compound	symmetry	theory	bulk modulus K [GPa]
Sr2Ga3	No. 43	PBEsol	40
InBNP	Cm	PET-MAD-S 1.6 (machine-learned potential)	88
Zr2W2C3	No. 166	PET-OMat-S (machine-learned potential)	246
TaSn2S4Se2	C2/m	rVV10	36
Nb4AuSiC2	No. 187	PBEsol	216
W2SeTe3	Cm	rVV10	42
YScIr	No. 189	PBEsol	105
Hf8InGaAl2N4	No. 44	PET-MAD-S 1.6 (machine-learned potential)	140
Y3InO	No. 194	PBEsol	75
MoWCo3Pt4	No. 8	PBEsol	283
ordered AlP0.4Sb0.6	No. 44	MACE-MPA-0 (machine-learned potential)	66
Sc4Mn4Pb3Si	No. 107	PBEsol	93